| formula | symmetry | system | functional | d_min(Ni–Ge), q = -1 [Å] | nickel displacement from the lattice site in the -1 charge state [Å] |
|---|---|---|---|---|---|
| zinc-blende GeSi | F-43m | Ni on Si's site | r2SCAN meta-GGA | 2.26 | 0.13 |